Simulation summary

Compound; Symmetry; System; experimental value; Theory; Remark; Computed bandgap [eV]
Ca-Mg-Au compound CaMg₂Au₃; P4/mmm; -; -; DFT-HSE06; -; 0.00
LaYBiSc₃O₉; Cm; -; -; GW (G₀W₀@r²SCAN); -; 4.53
Pb₃Sn₂Se₂Te₃; C2/m; (100)-oriented surface, t_film = 12.8 Å; -; DFT-HSE06; -; 0.62
W3Cr2; P4/mmm; (110) surface, 8.6 Å film; -; DFT-HSE06; -; 0.00
Ti-Zn-Al compound Ti₂ZnAl; P4/mmm; -; -; DFT-HSE06; -; 0.00
In5AsSb4; Cm; -; -; DFT-HSE06; -; 0.21
La₄PdPSeS; P2/m; -; -; HISS; -; 0.00
Nb₃VGa₂C₂ (niobium vanadium gallium carbide); P3m1; (112̄0)-oriented surface, t_film = 4.6 Å; -; DFT-r2SCAN; -; 0.00
InSO3H; P-1; -; -; DFT-PBEsol; -; 1.83
FeB-type LaSi; Pnma; -; band gap = 0 eV (metallic, no gap); DFT-r2SCAN; -; 0.00
Rh-Cu compound Rh₅Cu; C2/m; (010)-oriented surface, t_film = 7.5 Å; -; DFT-PBEsol; -; 0.00
KNa₂CrO₄ (potassium sodium chromium oxide); I4̄2m; -; -; DFT-HSE06; doubtful; 2.14